First-principles data

MoCr3O12 (Cmmm, orthorhombic), on the lattice of W3MoO12 by LDA (remark: doubtful) -> D(E) averaged from about 0.4 eV below to about 0.4 eV above EF 0.459 states/eV per atom
W2NbCrN4 (P3m1), +2% biaxial strain in the (0001) plane by r2SCAN -> D(E) averaged from about 0.4 eV below to about 0.4 eV above EF 0.501 states/eV per atom, average of the two in-plane principal stresses (tension taken as positive) 13.57 GPa
Co (Fm-3m, cubic), no spin by PBE -> D(E) averaged from about 0.4 eV below to about 0.4 eV above EF 2.147 states/eV per atom
NbTa2N3 (P-6m2, hexagonal) by LDA (VWN) -> D(E) averaged from about 0.4 eV below to about 0.4 eV above EF 0.270 states/eV per atom
Sn6S (P-31c, trigonal), -1% biaxial strain in the (0001) plane by rev-vdW-DF2 -> D(E) averaged from about 0.4 eV below to about 0.4 eV above EF 0.515 states/eV per atom, average of the two in-plane principal stresses (tension taken as positive) -0.920 GPa
Ni2Co4Fe3Ge3 (P-3m1, trigonal) by PBE -> D(E) averaged from about 0.4 eV below to about 0.4 eV above EF 0.892 states/eV per atom, spin polarisation of the electronic states near the Fermi level -49.78 %, largest local spin magnetic moment μ_spin 2.851 Bohr magnetons
HfNb2TiO8 (Pm), at 2 GPa by LAK -> D(E) averaged from about 0.4 eV below to about 0.4 eV above EF 0.426 states/eV per atom
Fe3Co4PtNi4 (Pmm2) by vdW-DF-C09 -> D(E) averaged from about 0.4 eV below to about 0.4 eV above EF 0.914 states/eV per atom, spin polarisation of the electronic states near the Fermi level -38.45 %, largest local spin magnetic moment μ_spin 2.707 Bohr magnetons
Au3NbLi4O8 (C2/m, monoclinic) by PBEsol -> D(E) averaged from about 0.4 eV below to about 0.4 eV above EF 0.263 states/eV per atom
BiGa (P4/nmm, tetragonal) by r2SCAN -> D(E) averaged from about 0.4 eV below to about 0.4 eV above EF 0.301 states/eV per atom
ordered NbS0.75Se1.25 (P3m1, trigonal) by r2SCAN (remark: doubtful: the average over energy may be far from the value at the Fermi level itself, and can even change the other way) -> D(E) averaged from about 0.4 eV below to about 0.4 eV above EF 0.679 states/eV per atom
Ti3NbO8 (P2/m, monoclinic), -0.5% biaxial strain in the (010) plane by GFN1-xTB (tight binding) -> D(E) averaged from about 0.4 eV below to about 0.4 eV above EF 0.344 states/eV per atom, elastic strain energy 0.403 meV per atom, average of the two in-plane principal stresses (tension taken as positive) -1.236 GPa
ordered NiGe0.5Si0.5 (P21/m, monoclinic), +2% biaxial strain in the (001) plane by LDA -> D(E) averaged from about 0.4 eV below to about 0.4 eV above EF 0.268 states/eV per atom, elastic strain energy 8.581 meV per atom, average of the two in-plane principal stresses (tension taken as positive) 5.288 GPa
TiV2NbO8 (Immm) by PBE -> D(E) averaged from about 0.4 eV below to about 0.4 eV above EF 0.459 states/eV per atom, spin polarisation of the electronic states near the Fermi level 89.12 %, largest local spin magnetic moment μ_spin 1.165 Bohr magnetons
TlFe3Te3 (P63/m, hexagonal), -1% uniaxial strain along [0001] by PBEsol -> D(E) averaged from about 0.4 eV below to about 0.4 eV above EF 0.686 states/eV per atom, spin polarisation of the electronic states near the Fermi level 31.25 %, largest local spin magnetic moment μ_spin 2.054 Bohr magnetons, elastic strain energy 0.649 meV per atom, tension-positive uniaxial stress -0.809 GPa
face-centered cubic Pt by LDA (remark: doubtful) -> D(E) averaged from about 0.4 eV below to about 0.4 eV above EF 1.454 states/eV per atom
Ru2Ti2AsP (P-6, hexagonal) by PBEsol -> D(E) averaged from about 0.4 eV below to about 0.4 eV above EF 0.686 states/eV per atom
In2Ag9Au (Cmmm, orthorhombic) by optB88-vdW -> D(E) averaged from about 0.4 eV below to about 0.4 eV above EF 0.294 states/eV per atom
Sn3Si4C3Ge4 (R3m) by r2SCAN -> D(E) averaged from about 0.4 eV below to about 0.4 eV above EF 0.250 states/eV per atom
Sn3Si3C4Ge2 (P3m1, trigonal) by vdW-DF-cx -> D(E) averaged from about 0.4 eV below to about 0.4 eV above EF 0.148 states/eV per atom
Ti4Hf3N7 (R-3m, rhombohedral), +1.6% biaxial strain in the (0001) plane by PBE -> D(E) averaged from about 0.4 eV below to about 0.4 eV above EF 0.394 states/eV per atom, elastic strain energy 7.586 meV per atom, average of the two in-plane principal stresses (tension taken as positive) 7.332 GPa
Ti4ScHf3Si8 (Pm, monoclinic), +2.4% biaxial strain in the (001) plane by PBE -> D(E) averaged from about 0.4 eV below to about 0.4 eV above EF 0.426 states/eV per atom
Ni9PtFeMn (P3m1, trigonal), -2.4% biaxial strain in the (0001) plane by PBE -> D(E) averaged from about 0.4 eV below to about 0.4 eV above EF 1.079 states/eV per atom, spin polarisation of the electronic states near the Fermi level -34.09 %, largest local spin magnetic moment μ_spin 3.171 Bohr magnetons
ZrTi3S8 (C222), -1.5% biaxial strain in the (001) plane, other dimensions held by PBE -> D(E) averaged from about 0.4 eV below to about 0.4 eV above EF 0.228 states/eV per atom, elastic strain energy 3.859 meV per atom, average of the two in-plane principal stresses (tension taken as positive) -1.753 GPa
CuMnP (Pnma, orthorhombic), on the lattice of MnNiP by PBEsol -> D(E) averaged from about 0.4 eV below to about 0.4 eV above EF 0.504 states/eV per atom, spin polarisation of the electronic states near the Fermi level -30.98 %, largest local spin magnetic moment μ_spin 1.093 Bohr magnetons
VTaC2 (P-6), -2.4% biaxial strain in the (11-20) plane by r2SCAN (remark: doubtful: the average over energy may be far from the value at the Fermi level itself, and can even change the other way) -> D(E) averaged from about 0.4 eV below to about 0.4 eV above EF 0.492 states/eV per atom
Sn8CoLu4 (Pmm2, orthorhombic), +1% biaxial strain in the (001) plane, other dimensions held by r2SCAN -> D(E) averaged from about 0.4 eV below to about 0.4 eV above EF 0.474 states/eV per atom, elastic strain energy 2.125 meV per atom, average of the two in-plane principal stresses (tension taken as positive) 1.696 GPa
SnSi11 (C222), +0.8% biaxial strain in the (001) plane by r2SCAN -> D(E) averaged from about 0.4 eV below to about 0.4 eV above EF 0.342 states/eV per atom, average of the two in-plane principal stresses (tension taken as positive) 1.601 GPa
RuTiZrSr3O9 (P3m1, trigonal) by LDA+U (remark: doubtful: the average over energy may be far from the value at the Fermi level itself, and can even change the other way) -> D(E) averaged from about 0.4 eV below to about 0.4 eV above EF 0.244 states/eV per atom, spin polarisation of the electronic states near the Fermi level -38.81 %
NbSi6C7 (R3m), on the lattice of GeSi6C7 by GFN1-xTB (tight binding) -> D(E) averaged from about 0.4 eV below to about 0.4 eV above EF 0.231 states/eV per atom
Nb5C6 (P63/mcm), on the lattice of Nb5N6 by optB88-vdW -> D(E) averaged from about 0.4 eV below to about 0.4 eV above EF 0.387 states/eV per atom
FeCu6GeS8 (F-43m, cubic), -1.6% biaxial strain in the (001) plane by PBEsol -> D(E) averaged from about 0.4 eV below to about 0.4 eV above EF 0.508 states/eV per atom, spin polarisation of the electronic states near the Fermi level 6.89 %, largest local spin magnetic moment μ_spin 2.450 Bohr magnetons, elastic strain energy 2.278 meV per atom, average of the two in-plane principal stresses (tension taken as positive) -1.233 GPa